{"formula": "YSc2InN4", "sg": "I-4m2", "case": "+1.5% biaxial strain in the (001) plane", "xc": "PET-OMAD-S+D3(BJ) (machine-learned potential)", "volume per atom [Å3/atom]": 12.3}